Computed values

r²SCAN run on DyMoO4Cl [C2/m] finished: occupation n_3p per Cl atom = 5.5, mean energy of the filled chlorine 3p states measured from the valence band edge = -1.05 eV